Task: estimate the r2SCAN, against HSE06's band edges result for Au(i) in alpha-Sr3(PO4)2.
Answer: position of the defect's donor level below E_CBM 2.93 eV, acceptor ionization energy 4.51 eV and distance of the deepest charge transition level from the closer band edge 2.93 eV

Task: estimate the r2SCAN+rVV10, against HSE06's band edges result for Sb on Te's site in Cs2InGaTeS3 (C2/c).
Answer: position of the defect's donor level below E_CBM 2.66 eV, acceptor ionization energy 1.62 eV, distance of the deepest charge transition level from the closer band edge 1.55 eV, acceptor PL peak energy 1.22 eV and classical carrier capture barrier ΔEb 0.95 eV

Task: estimate the r2SCAN+rVV10, against HSE06's band edges result for H(i) in Sc3TiRh4BiTe3 (P-43m, cubic).
Answer: position of the defect's donor level below E_CBM 0.64 eV, acceptor ionization energy 0.49 eV, distance of the deepest charge transition level from the closer band edge 0.49 eV and ΔE_form(H_i, q = +1) at the VBM 1.39 eV

Q: What does r2SCAN+rVV10, against HSE06's band edges give for H(i) in Cu2MgSiTe4 (I-42m, tetragonal)?
A: The position of the defect's donor level below E_CBM is 1.07 eV, the acceptor ionization energy is 0.50 eV, the distance of the deepest charge transition level from the closer band edge is 0.50 eV and the ΔE_form(H_i, q = +1) at the VBM is 1.30 eV.

Q: What does r2SCAN, against HSE06's band edges give for H(i) in ScGaTe3 (Pnma, orthorhombic)?
A: The position of the defect's donor level below E_CBM is 0.80 eV, the acceptor ionization energy is 0.52 eV, the distance of the deepest charge transition level from the closer band edge is 0.52 eV and the ΔE_form(H_i, q = +1) at the VBM is 1.38 eV.

Q: What does r2SCAN+rVV10, against HSE06's band edges give for V(Te) in KBa7Bi2SbTe3 (P1, triclinic)?
A: The position of the defect's donor level below E_CBM is 0.64 eV and the distance of the deepest charge transition level from the closer band edge is 0.64 eV.

Task: estimate the r2SCAN, against HSE06's band edges result for interstitial H in BaTa2O6 (P-31m).
Answer: position of the defect's donor level below E_CBM 1.87 eV, acceptor ionization energy 4.07 eV, distance of the deepest charge transition level from the closer band edge 1.87 eV and formation energy of H_i⁺ at the VBM relative to H2 gas -2.33 eV

Q: What does r2SCAN, against HSE06's band edges give for Ni on Cu's site in Li5CuS3 (I-4m2)?
A: The position of the defect's donor level below E_CBM is 2.29 eV, the acceptor ionization energy is 2.59 eV, the distance of the deepest charge transition level from the closer band edge is 1.11 eV, the acceptor PL peak energy is 1.95 eV and the classical carrier capture barrier ΔEb is 2.76 eV.

Q: What does a hydrogen-like model (on r2SCAN's band mass) give for H(i) in InGa3O6 (P-1, triclinic) (remark: a hydrogen-like estimate)?
A: The position of the defect's donor level below E_CBM is 0.03 eV and the distance of the deepest charge transition level from the closer band edge is 0.03 eV.

Task: estimate the r2SCAN, against HSE06's band edges result for N(O) in antifluorite K2O.
Answer: position of the defect's donor level below E_CBM 2.35 eV, acceptor ionization energy 2.78 eV and distance of the deepest charge transition level from the closer band edge 0.80 eV

Task: estimate the r2SCAN, against HSE06's band edges result for interstitial F in CoGaAl2O6 (Pc).
Answer: position of the defect's donor level below E_CBM 1.70 eV, acceptor ionization energy 2.26 eV and distance of the deepest charge transition level from the closer band edge 1.70 eV

Task: estimate the r2SCAN, against HSE06's band edges result for Al on Ti's site in CsTlTi2O5 (P21/c).
Answer: position of the defect's donor level below E_CBM 3.20 eV, acceptor ionization energy 1.44 eV and distance of the deepest charge transition level from the closer band edge 1.44 eV

Task: estimate the r2SCAN, against HSE06's band edges result for interstitial Cu in Tm2SiO5 (P21/c) (remark: 4f levels left out).
Answer: position of the defect's donor level below E_CBM 1.75 eV, acceptor ionization energy 4.76 eV and distance of the deepest charge transition level from the closer band edge 1.82 eV

Task: estimate the r2SCAN, against HSE06's band edges result for Cu(i) in Al2Si2O7 (C2/c, monoclinic).
Answer: position of the defect's donor level below E_CBM 1.88 eV, acceptor ionization energy 5.31 eV and distance of the deepest charge transition level from the closer band edge 1.88 eV

Task: estimate the r2SCAN, against HSE06's band edges result for F(i) in Bi2WO6 (Aea2, orthorhombic).
Answer: position of the defect's donor level below E_CBM 1.97 eV, distance of the deepest charge transition level from the closer band edge 1.33 eV and acceptor ionization energy 1.33 eV

Task: estimate the r2SCAN+rVV10, against HSE06's band edges result for interstitial H in CuBe2AlTe4 (I-42m).
Answer: position of the defect's donor level below E_CBM 1.73 eV, acceptor ionization energy 0.60 eV, distance of the deepest charge transition level from the closer band edge 0.60 eV and ΔE_form(H_i, q = +1) at the VBM 1.43 eV

Q: What does r2SCAN, against HSE06's band edges give for H(i) in Hf2WO6F2 (Cmm2, orthorhombic)?
A: The position of the defect's donor level below E_CBM is 1.27 eV, the distance of the deepest charge transition level from the closer band edge is 1.27 eV and the formation energy of H_i⁺ at the VBM relative to H2 gas is -1.96 eV.

Task: estimate the r2SCAN, against HSE06's band edges result for N(O) in Zr2O3Se (P21, monoclinic).
Answer: position of the defect's donor level below E_CBM 2.33 eV, acceptor ionization energy 1.31 eV and depth of the deepest energy level introduced by nitrogen 1.31 eV

Task: estimate the r2SCAN, against HSE06's band edges result for Li(i) in NdAlO3 (R-3c, rhombohedral) (remark: 4f levels left out).
Answer: position of the defect's donor level below E_CBM 0.86 eV and distance of the deepest charge transition level from the closer band edge 0.86 eV

Task: estimate the r2SCAN+rVV10, against HSE06's band edges result for H(i) in NaInTe2 (I4/mcm, tetragonal).
Answer: position of the defect's donor level below E_CBM 0.07 eV, acceptor ionization energy 1.28 eV, distance of the deepest charge transition level from the closer band edge 0.07 eV and ΔE_form(H_i, q = +1) at the VBM 0.81 eV

Q: What does r2SCAN, against HSE06's band edges give for H(i) in Cu3SbS3 (Pnma, orthorhombic)?
A: The position of the defect's donor level below E_CBM is 0.92 eV, the acceptor ionization energy is 0.72 eV, the distance of the deepest charge transition level from the closer band edge is 0.72 eV and the ΔE_form(H_i, q = +1) at the VBM is 0.85 eV.

Task: estimate the r2SCAN, against HSE06's band edges result for H(i) in CuGeSiP3 (Cm, monoclinic).
Answer: position of the defect's donor level below E_CBM 0.16 eV, distance of the deepest charge transition level from the closer band edge 0.16 eV, acceptor ionization energy 0.22 eV and ΔE_form(H_i, q = +1) at the VBM 1.50 eV

Task: estimate the r2SCAN, against HSE06's band edges result for interstitial H in KLa2AuO4 (P-3m1).
Answer: position of the defect's donor level below E_CBM 1.14 eV, acceptor ionization energy 2.90 eV, distance of the deepest charge transition level from the closer band edge 1.14 eV and formation energy of H_i⁺ at the VBM relative to H2 gas -1.32 eV

Task: estimate the r2SCAN, against HSE06's band edges result for interstitial H in Na4TiO4 (Cmcm).
Answer: position of the defect's donor level below E_CBM 1.40 eV, distance of the deepest charge transition level from the closer band edge 1.40 eV and formation energy of H_i⁺ at the VBM relative to H2 gas -1.81 eV

Task: estimate the r2SCAN, against HSE06's band edges result for vanadium replacing Ti in BaTi5O11 (P21/c, monoclinic).
Answer: position of the defect's donor level below E_CBM 1.69 eV, depth of the deepest energy level introduced by vanadium 1.69 eV and acceptor ionization energy 3.35 eV

Q: What does r2SCAN, against HSE06's band edges give for N(O) in olivine-type BeAl2O4?
A: The position of the defect's donor level below E_CBM is 6.68 eV, the acceptor ionization energy is 2.96 eV and the depth of the deepest energy level introduced by nitrogen is 2.96 eV.

Q: What does r2SCAN, against HSE06's band edges give for interstitial H in CuHgTeBr (Pmma)?
A: The position of the defect's donor level below E_CBM is 0.52 eV, the acceptor ionization energy is 0.81 eV, the distance of the deepest charge transition level from the closer band edge is 0.52 eV and the formation energy of H_i⁺ at the VBM relative to H2 gas is 0.56 eV.

Task: estimate the r2SCAN, against HSE06's band edges result for H(i) in La4V3O12(PO4) (P1, triclinic).
Answer: position of the defect's donor level below E_CBM 1.46 eV, acceptor ionization energy 4.67 eV, distance of the deepest charge transition level from the closer band edge 1.46 eV and formation energy of H_i⁺ at the VBM relative to H2 gas -2.23 eV

Q: What does r2SCAN, against HSE06's band edges give for H(i) in KCuMgTe2 (P3m1, trigonal)?
A: The position of the defect's donor level below E_CBM is 1.59 eV, the acceptor ionization energy is 0.32 eV, the distance of the deepest charge transition level from the closer band edge is 0.32 eV and the ΔE_form(H_i, q = +1) at the VBM is 1.31 eV.

Q: What does r2SCAN, against HSE06's band edges give for H(i) in BaLaCuTe3 (Cmcm, orthorhombic)?
A: The position of the defect's donor level below E_CBM is 0.72 eV, the acceptor ionization energy is 0.87 eV and the distance of the deepest charge transition level from the closer band edge is 0.69 eV.

Task: estimate the r2SCAN+rVV10, against HSE06's band edges result for H(i) in HgAl2F6 (Fd-3m, cubic).
Answer: position of the defect's donor level below E_CBM 3.73 eV, acceptor ionization energy 3.38 eV, distance of the deepest charge transition level from the closer band edge 1.59 eV and ΔE_form(H_i, q = +1) at the VBM 1.20 eV

Q: What does r2SCAN, against HSE06's band edges give for H(i) in chalcopyrite BeGeAs2?
A: The position of the defect's donor level below E_CBM is 0.34 eV, the acceptor ionization energy is 0.96 eV, the distance of the deepest charge transition level from the closer band edge is 0.34 eV and the ΔE_form(H_i, q = +1) at the VBM is 1.48 eV.